Computed values

Within r2SCAN+rVV10, ordered Na₀.₂Li₀.₈I [Cmc2₁] is found to have a max. k_t² of 12.3 %, a maximum longitudinal piezoelectric coefficient d33 of 41.0 pC/N, a maximum longitudinal piezoelectric constant e33 of 0.35 C m⁻², a maximum effective transverse piezoelectric coefficient e31,f of 0.37 C m⁻², a maximum piezoelectric voltage constant g33 of 646.0 mV m/N and a (e31,f²/ε)_max of 2.7 GPa.
Cs₂FH₂N [Cm] was studied in r2SCAN+rVV10, where its volumetric mass density equals 4.04 g cm⁻³, its E_compound − E_competing phases equals 22 meV atom⁻¹ and its cohesive energy (E_coh) equals 3.23 eV per atom.
Within DFT-HSE06, Li₂SbTl [Fm3̄m] is found to have a computed energy gap of 0.48 eV.
Within r2SCAN+rVV10, from the optical spectrum, Hf₂LuRu₃Si₃ [Amm2] (wavelength: 633, thickness: 10) is found to have a plasma frequency of the Drude term of 3.84 eV.